MS2 gives the (11-20) facet of ordered NiP0.5As0.5 in P-6m2, hexagonal (film thickness 7.0 Å) (remark: doubtful: it includes the strain energy of another functional's geometry) a specific surface energy of 0.95 J/m^2.